Simulation summary

LDA gives Cd2SnGeP4 [I-4] a theoretical band gap of 0.62 eV. MS-B86bl gives Al6P5Sb [P3m1] a theoretical band gap of 0.45 eV. HSE predicts that Ca3GeN3 [R-3] has a theoretical band gap of 1.27 eV. TM gives Au2Cu [I4/mmm] a theoretical band gap of 0.00 eV. HSE predicts that MgCdPb2N4 [I-4] has a theoretical band gap of 0.26 eV. r²SCAN predicts that Sr2Au [I4/mcm] has a theoretical band gap of 0.00 eV. GGA-PBEsol gives Zr4W4Al3Ga [Amm2] a theoretical band gap of 0.00 eV. HISS gives Be4Te3Se [Amm2] (biaxially strained by +3% in the (010) plane) a theoretical band gap of 2.57 eV.